First-principles data

r2SCAN gives Ti2MoGeSi5 [C2] an atomic volume of 14.0 Å³/atom.